First-principles data

Calculations on the reaction Hf(CH3O)(MeCp)2N* → Hf(CH3O)(MeCp)2* + N* on Hf/N-terminated HfN(100) with rev-vdW-DF2 (remark: this method missed its lab check) yield an E_TS − E_IS, with the adsorbed reactant as initial state of 2.78 eV.

Calculations on a Pca2_1 ZrO2 (010) slab in vacuum (6 cation layers) (polarization along c, HF adsorbed on both sides, 2 per side per 27 Å² surface cell) with HSE06 on r2SCAN+rVV10 geometries (remark: not checked against measurements; sensitive to the arrangement of H; the k-mesh can miss a band edge) yield an ionization energy averaged over both surfaces of 8.81 eV and an EA (average of both surfaces) of 3.17 eV.

With r2SCAN+rVV10, we obtain for a free-standing (110) film of 4 cation layers cut from rutile (P42/mnm) GeO2 (2×1 cell, with 1 × (3 O replaced by 2 N) on each face per 36 Å² cell) (remark: not checked against measurements) an effective co-ordination number of cation layer 1, counting inwards from each face and averaging the two of 4.8 and an effective co-ordination number of cation layer 2, counting inwards from each face and averaging the two of 6.0.

With HSE06 on r2SCAN geometries, we obtain for an extra Co atom in amorphous silicon oxycarbide with 9% C and no H (charge 0, mean over cells' lowest sites) (remark: not checked against measurements; the glass is a bond-switching model) a dissolution energy with respect to a free Co atom of -1.69 eV.

With LAK on r2SCAN geometries, we obtain for InAlP2 (P-4m2) doped with cadmium to 6.8×10²⁰ cm⁻³ (6.25% of the aluminum sites) (chemically ordered alloy, periodic neutral impurities, r2SCAN lattice of the undoped host, spin-orbit coupling neglected) (remark: not checked against measurements) a Fermi level position below the valence band maximum of the undoped host at the same hole concentration with a jellium background of 0.199 eV.

Calculations on the transition state for diffusion of B into the Si-terminated MnP-type RhSi(011) surface (b < a < c, 1.3×10¹⁴ B atoms/cm², connecting the best site in the top 2.15 Å with the best site 2.15 to 4.3 Å down) with rev-vdW-DF2 yield a B height above the topmost atoms of the clean surface of -3.14 Å, a shortest d(B–Si) of 1.97 Å, a shortest d(B–Rh) of 2.01 Å and an AIM atomic charge q_B of -0.45 e.

With r2SCAN+rVV10, we obtain for the band of the Si-N stretch of NH2 bonded to Si (one mode per cell) at the reacting site after the step N-H* + SiH3(NiPr2) → N-SiH3* + HNiPr2 on β-Si3N4(0001) with 6.0 NH2 and 6.0 NH per nm² (1.5 nm² cell) (remark: not checked against measurements; the product may have lower forms) an infrared intensity per cell for polarization perpendicular to the surface of 23 km/mol.

With harmonic transition-state theory on rev-vdW-DF2, we obtain for the reaction chd* → cyclo[CH2CHCHCHCHCH]* + H* on Ru(0001) precovered with 2.0 CH2CHCHCH2 per nm² (1.02 nm² cell, chd: 1,3-cyclohexadiene) (remark: this method missed its lab check on clean surfaces' barriers; the barrier may be too high, as the path starts above the reactants' lowest state; any barrier to entering the layer is left out; may be too fast, as any rise to the separated fragments isn't counted) a log₁₀ of the reaction probability per gas-surface collision at 300 °C, without blocking by the layer of 0.0.

Calculations on the reaction SiFCH3* → SiCH3* + F* on Pt(111) with RPBE//rev-vdW-DF2 (remark: not checked against measurements) yield a surface reaction energy ΔE, each adsorbate in its own cell of 1.55 eV.

With dielectric-dependent r2SCAN hybrid on r2SCAN geometries, we obtain for O_i at the Ga-terminated core of the Lomer dislocation in GaAs (F-43m) (Burgers vector 1/2⟨110⟩, line along ⟨110⟩, glide plane (001), core structure: 5/7 ring, one defect per 16.0 Å of line) (remark: the same calculation in r2SCAN missed its lab check in Si; may be much too strong, as the cell's other dislocations add to the shear; the crystal between the cell's cores is strongly sheared) a binding energy to the dislocation in charge state 0 (positive = attractive) of 1.66 eV.

With r2SCAN+rVV10, we obtain for a surface O atom (bonded to 4 Mg, and to Zr of the adsorbate; 0.4 Å above the adsorbate-free surface's top heavy atom) beside intact adsorbed Zr(NMe2)4 on bare MgO(100) (coverage 0.71 per nm²) a d_min(O–Mg) of 2.16 Å, a largest bond length d(O–Mg) of 2.23 Å and a r(O_surf–Zr_ads) of 2.27 Å.

With r²SCAN, we obtain for an O atom (bonded to 2 In and 1 Ga; 1.85 Å from the defect) at interstitial H (charge +1; as a hydroxyl; nearest metals Ga at 2.3 Å, Ga at 2.4 Å, In at 2.8 Å, Ga at 2.9 Å and In at 3.0 Å) in amorphous In-Ga-Zn-O (In:Ga:Zn = 1:2:1) (remark: such values missed their lab check; a learned potential made the glass; includes a lasting rearrangement of the glass; the sign means little, as η is near 1) a ¹⁷O quadrupolar coupling constant C_Q of -4.36 MHz and a quadrupole asymmetry parameter η of 0.96.

With PBEsol on HSE06 geometries, we obtain for the Hf(Al)–Va(O) complex in α-Al2O3 (R-3c) (charge -1, spin 1, about C1 symmetry, nucleus: Al with 5 O at 1.88 to 2.02 Å, 3.02 Å from the atom with the most spin) (remark: the ground state is unsure) a quadrupole coupling constant C_Q(²⁷Al) of -5.05 MHz and a site spin magnetisation (Voronoi-cell integration) of 0.105 electrons.

With HISS, we obtain for O on N's site near the interface of SiO2 on Si3N4 (0.4 Å into the amorphous Si3N4 from interface 2, at a site bonded to 3 Si, Fermi level at the VBM of amorphous Si3N4, against O2 molecules and N2 molecules) (remark: one site in one model; not checked against measurements) a defect formation energy in charge state +1 of -4.21 eV.

Calculations on the reaction Al(CH3CH(CH2)CH3)I2* → AlI2* + CH3CH(CH2)CH3* on Al-terminated D023-ZrAl3(110) with harmonic transition-state theory on r2SCAN+rVV10//rev-vdW-DF2 (remark: the same calculation in rev-vdW-DF2 missed its lab check on barriers; no saddle, as the path falls straight to the products; a reactant or product has no intact minimum) yield a base-10 logarithm of the per-site reverse rate constant in s⁻¹ at 300 °C and unit coverages of 11.4.

Calculations on the gas-phase ion-pair formation e⁻ + MgCp2 → MgCp⁺ + Cp⁻ + e⁻ with CCSD(T)//ωB97X-D3(BJ) (remark: not checked against measurements) yield a reaction threshold energy from thermochemistry at 0 K of 8.29 eV.

With optB86b-vdW, we obtain for a bilayer of PtSSe (S-Pt-Se from the bottom) on PtSSe (Se-Pt-S from the bottom) in AcB CbA stacking (stacking order: bottom → top, anions: uppercase) (remark: not checked against measurements) an E_VBM − E_vac (top side) of -5.245 eV and a CBM energy referenced to the top-surface vacuum level of -4.448 eV.

Calculations on a surface Hf atom (bonded to 6 O, and to Cl of the adsorbate; 3.1 Å below the adsorbate-free surface's top heavy atom) beside intact adsorbed GeCl4 on non-crystalline HfO2 carrying 6.7 OH per nm² of surface (areal coverage of 0.84 per square nanometer) with HSE06 ΔSCF on r2SCAN+rVV10 geometries (remark: its lab check passed, but had no case like this; one small patch, and a learned potential made the glass; its calibration, in a metal, may not carry over; at best metastable, as a reacted form is lower; less sure for a transition metal in a compound) yield a Hf 4f7/2 core-level binding energy (CLBE, from the surface's pre-adsorption vacuum level, aligned to one measured peak) of 21.09 eV.

Calculations on an O atom (bonded to 3 In and 1 Ga; 3.02 Å from the defect) at an O vacancy holding one H (charge -1; as H on metal; the missing O was bonded to 1 In and 3 Ga; nearest metals In at 1.5 Å, Ga at 1.7 Å, Ga at 2.1 Å, Ga at 2.7 Å and Ga at 3.0 Å) in amorphous In-Ga oxide (In:Ga = 1:1) with r²SCAN (remark: not checked against measurements; a learned potential made the glass; metals trap two of the electrons, and in HSE06 such forms are almost never as stable as charge +1; includes a lasting rearrangement of the glass; without the cell's charged background, about 0.2 eV higher per unit of positive charge; with the core hole its sign may differ) yield an O 1s BE shift (initial state only) vs. mean O BE of the defect-free film of 0.48 eV and an O 1s binding energy shift in the initial-state approximation, relative to the same atom without the defect of -0.27 eV.

Calculations on Al on Ge's site next to Al on Ge's site in diamond-cubic Ge (Fd-3m) (net spin 1 μB at charge -1 and 0 μB at charge -2) with DD-r2SCAN + one-dimensional multiphonon theory with HSE06 coupling (remark: the pair isn't bound at some charges; the carrier changes its orbital on the way; such values missed their lab check badly, and real capture can be far faster) yield an electron-capture cross section of the -1 charge state at 300 K, direct multiphonon process of 7.7e-18 cm².

Calculations on the gas-phase proton-transfer reaction Ta(NH2)2Cl3 + NH3 → Ta(NH2)3Cl2 + HCl with r2SCAN-D4//ωB97X-D3(BJ) (remark: the same calculation in ωB97M-V missed its lab check on transition metals' reaction enthalpies) yield an enthalpy change of the reaction at 298 K of 59.9 kJ mol⁻¹.

Calculations on an MFM capacitor of wurtzite-structure Al0.67Sc0.33N (0001) on Mo(110) and under Al(111), with the electrodes shorted (8 cation planes thick, ordered alloy with zigzag chains of the rarer cation, bcc Mo and fcc Al strained to fit the film, abrupt single-domain model, polarized toward the top interface) with PBEsol on r2SCAN+rVV10 geometries (remark: the same calculation in HSE06 missed its lab check) yield an n-type SBH (polarization away from the interface) of 0.78 eV, a Φ_n (P pointing toward the interface) of 0.83 eV, a φ_Bp at the interface where P points from the electrode into the film of 2.03 eV and a hole SBH at the interface on the head side of the polarization vector of 1.99 eV.

With ωB97M-V//r2SCAN+rVV10, we obtain for the reaction Cu(PMe3)* + PMe3(g) → Cu(PMe3)2* at a top Cu atom (originally bonded to 3 Br) on CuBr(110) (1.78 nm² cell) (remark: not checked against measurements; a state may be metastable; the whole slab distorted, so it may not be the real surface) a reaction energy of ligand uptake of -1.03 eV.

Calculations on N(O) in anatase TiO2 (total magnetic moment 1 μB for q = +4 and 2 μB for q = +3, metastable configuration at q = +4) with r²SCAN (remark: it has rearranged away from the named sites; one charge is never the lowest (negative U); this method missed its lab check) yield a transition level ε(4+/3+) measured from the VBM of 1.51 eV and a transition level ε(4+/3+) measured down from the CBM of 1.01 eV.

Calculations on zinc blende ZnO with Y on 4.17% of the cation sites and compensating vacancies on 2.08% of the cation sites (stress-free, one quasi-random Zn45Y2O48 cell) with PBEsol (remark: not checked against measurements) yield an a of 4.558 Å.

With transition-state theory with Eckart tunneling on PW6B95-D3(BJ)//ωB97X-D3(BJ), we obtain for the gas-phase abstraction Ir(Me-amd)(CO)2 + CH3 → Ir(CH3NC(CH2)NCH3)(CO)2 + CH4 (Me-amd: N,N'-dimethylacetamidinate) (remark: not checked against measurements) a decadic logarithm of the reaction rate constant in cm³ per molecule per second at 100 °C in the high-pressure limit of -17.2, a decadic logarithm of the reaction rate constant in cm³ per molecule per second at 200 °C in the high-pressure limit of -16.5, a decadic logarithm of the reaction rate constant in cm³ per molecule per second at 300 °C in the high-pressure limit of -16.0 and a decadic logarithm of the reaction rate constant in cm³ per molecule per second at 400 °C in the high-pressure limit of -15.6.

With transition-state theory with Eckart tunneling on PW6B95-D3(BJ)//ωB97X-D3(BJ), we obtain for the gas-phase ligand exchange Al(CH3)2Cl + Si(CH3)3(N(CH3)2) → Al(N(CH3)2)(CH3)Cl + Si(CH3)4 (remark: not checked against measurements) a decadic logarithm of the reaction rate constant in cm³ per molecule per second at 100 °C in the high-pressure limit of -25.4, a decadic logarithm of the reaction rate constant in cm³ per molecule per second at 200 °C in the high-pressure limit of -23.8, a decadic logarithm of the reaction rate constant in cm³ per molecule per second at 300 °C in the high-pressure limit of -22.7 and a decadic logarithm of the reaction rate constant in cm³ per molecule per second at 400 °C in the high-pressure limit of -21.9.

With ωB97M-V/SMD//B3LYP-D4, we obtain for the aqueous oxidation of the Si-Si bond of SiH(OH)-SiH2 in the ring SiH(OH)(SiH2)3 (a cluster model of amorphous silicon) by H2O2 (3 further explicit waters, etchant at 1 mol/L, multistep oxidation) (remark: this method missed its lab check) a Gibbs free energy of activation ΔG‡ at 25 °C for the greatest climb from the reactants or any previously reached minimum of 79.8 kJ mol⁻¹, a log10 of the Eyring rate constant per bond (s⁻¹) at 25 °C and 1 M etchant of -1.2 and a decimal logarithm of the second-order Eyring rate coefficient per bond in dm³ mol⁻¹ s⁻¹ at 25 °C and infinite dilution of -1.2.

With PBEsol on rescaled r2SCAN geometries, we obtain for cleavage fracture on a (100) plane decorated with Ca_Mo substitutional defects in Mo (Im-3m) (Γ_Ca = 2.52 nm⁻² (1 per 4 primitive 2D cells), cell charge q = 0, cleaved between atomic planes spaced by 1.58 Å) (remark: not checked against measurements; may be of another magnetic state) a rigid ΔW_sep per Ca atom (doped minus pure crystal) of -3.21 eV, a rigid-block cohesive strength estimated at the separation of maximum traction in r2SCAN of 34.8 GPa and a relative change in peak traction compared with the pure crystal, estimated at the r2SCAN peak opening of -17.6 %.

Calculations on interstitial H in amorphous Ga-Zn oxide (Ga:Zn = 1:5) (150-atom sample no. 2, Fermi level at the conduction band minimum, against ½H2) with HISS (remark: a learned potential made the glass; not checked against measurements; includes a lasting rearrangement of the glass) yield a ΔE_f of OH adjacent to two trapped electrons at its lowest-energy site (q = -1) of -0.26 eV.

With HSE06, we obtain for C on Si's site next to a vacancy of O in α-quartz SiO2 (P3221) (net spin 0 μB at charge 0 and 1 μB at charge -1, in a metastable form at charge -1) (remark: such values missed their lab check) a Franck–Condon shift d_FC in charge state 0, from the geometry of charge state -1 of 2.07 eV, a Huang–Rhys factor S for relaxation in charge state 0 from the geometry of charge state -1 of 72, an effective mode energy in charge state 0, one-dimensional 0/-1 configuration coordinate of 25 meV, an effective mode energy in charge state -1, one-dimensional 0/-1 configuration coordinate of 26 meV and a luminescence band width at 0 K for capture of a hole by the defect with charge -1 of 0.64 eV.

With r²SCAN, we obtain for an O atom (bonded to 1 In and 3 Zn at 1.94 to 2.15 Å) in amorphous oxide of In and Zn in the atomic ratio 1:5 (pristine, quenched model 4) (remark: such values missed their lab check; a learned potential made the glass) a ¹⁷O quadrupolar coupling constant C_Q of -3.46 MHz and a quadrupole asymmetry parameter η of 0.19.